Simulation summary

Q: What does transition-state theory on rev-vdW-DF2//r2SCAN+rVV10 (no better than guessing on published processes) give for the initial uptake of MoO2Cl2 after the inhibitor 3-hexyne (100 Pa; a layer with a one-molecule gap in each cell wherever it stays) on bare Pt(111) surface relative to amorphous HfO2 with 6.7 OH nm⁻² (precursor pressure at the surface 10 Pa) (remark: this method missed its lab check on sticking probabilities; first steps on ideal surfaces, not a film's selectivity; one patch of a glass that a learned potential made; the limits are for a further step that takes 1 s or no time; this approach missed its lab check on selectivity; uptake on Pt(111) is rough)?
A: The lower bound on log10(r_uptake on Pt(111) / r_uptake on HfO2) at 250 °C is -7.2, the lower bound on log10(r_uptake on Pt(111) / r_uptake on HfO2) at 400 °C is -9.4, the lower bound on log10(r_uptake on Pt(111) / r_uptake on HfO2) at 550 °C is -10.4, the upper limit of the log10 uptake-rate ratio Pt(111)/HfO2 at 250 °C is 0.0, the upper limit of the log10 uptake-rate ratio Pt(111)/HfO2 at 400 °C is 0.1 and the upper limit of the log10 uptake-rate ratio Pt(111)/HfO2 at 550 °C is 0.3.